{"compound": "cubic Fe3O4", "expt.": "ordered moment = 3.82 μB (single crystal, for Fe, 298 K, A (tetrahedral) site, 1.2% Ti, room temperature uncertain)", "method": "RPBE", "DOS near E_F (about ±0.4 eV) [states/eV per atom]": 0.472, "maximum spin magnetic moment on a single atom [μB]": 3.569}